Simulation summary

LAK on r²SCAN geometries run on amorphous InZnO_x (In/Zn = 1/3), In atom (with a share of the trapped electrons; neighbours O at 2.20, 2.25, 2.26, 2.27 and 2.38 Å; nearest metal Zn at 2.72 Å; 2.13 Å from the defect) at an O vacancy holding one H (charge -1; as H on metal; the missing O was bonded to 1 In and 3 Zn; nearest metals Zn at 1.5 Å, Zn at 2.0 Å, Zn at 2.1 Å, In at 2.1 Å and In at 3.5 Å) (remark: such values missed their lab check, which had only other elements; a learned potential made the glass; it may ionize in a larger cell; metals trap two of the electrons, and in HSE06 such forms are almost never as stable as charge +1; the sign means little, as η is near 1) finished: quadrupole coupling constant C_Q of ¹¹⁵In = 169 MHz, EFG tensor asymmetry = 0.97